Compound, Symmetry, System, Functional, Remark, Result
orthorhombic FeNi4, Immm, +3% (100) biaxial strain, PET-OMat-S (machine-learned potential), without LO-TO splitting, ω_max(Γ) 241 1/cm
hexagonal HfAuZn4, P6/mmm, -, HSE06, -, computed band-gap energy 0.00 eV
orthorhombic La2Au3Si, Pmm2, -, rMS-RPBEl, -, cell volume per atom 23.7 Å³/atom
SrLaAu2Sb2, P-3m1, -, PBEsol, -, cell volume per atom 26.8 Å³/atom
In4GeBi2S, I-42m, -, SevenNet-l3i5 (machine-learned potential), -, min. optical phonon freq. at Γ (imag. as negative) 37.24 1/cm
tetragonal BeZnTe2, P-4m2, -, PBEsol, -, min. optical phonon freq. at Γ (imag. as negative) 71.64 1/cm; direction-averaged optical dielectric constant 8.315; static refractive index n(0) averaged over directions 2.884
tetragonal HfRu2Ge, P4/mmm, -, PET-OMAD-S (machine-learned potential), -, elastic constant C44 104.5 GPa; Poisson's ratio (Hill) 0.283; longitudinal acoustic velocity (polycrystalline average) 5.357 km s⁻¹; polycrystalline shear wave velocity 2.945 km s⁻¹; Debye temperature from elastic wave velocities 398.0 K
monoclinic CsAgAsCl6, C2, uniaxial [001] strain of -0.5%, r²SCAN, without LO-TO splitting, ω_max(Γ) 302 1/cm
LaBN2, R-3m, -0.75% biaxial strain in the (10-10) plane, r²SCAN, without LO-TO splitting, ω_max(Γ) 1714 1/cm
tetragonal Pt8Co2ZnHg, I4/mmm, -, r²SCAN, -, density 18.16 g cm⁻³; mean nearest-neighbor separation 2.696 Å; cell parameter a 3.912 Å; c 23.24 Å; mean Co-site bond distance (CN = 12) 2.673 Å
tetragonal Y3ScIr4, P4/mmm, -, HSE06, -, density of states within about 0.2 eV of the Fermi energy 0.231 states/eV per atom
tetragonal Cr2NiPt5, I4/mmm, -, PBEsol+DMFT, -, long-time d-shell moment in the paramagnet (maximum over sites) 3.462 Bohr magnetons; maximum instantaneous local moment of a d shell 3.722 Bohr magnetons